First-principles data

| Crystal | System | Method | Remark | Energy of the final state with respect to the bare neutral dangling bond, a free H2 molecule and a hole at the silicon valence band maximum [eV] |
|---|---|---|---|---|
| a Si dangling bond (backed by two Si and one O) near the interface of HfO2 on Si(001) | 0.4 Å into the Si from interface 1, the upper (001) face of Si against HfO2, total charge +1, reaction: Si-H + H on an anion → bare Si + H2 | HISS | one path at one site in one model; the end was held apart, and is no minimum; the same calculation in HSE06 missed its lab check | -0.37 |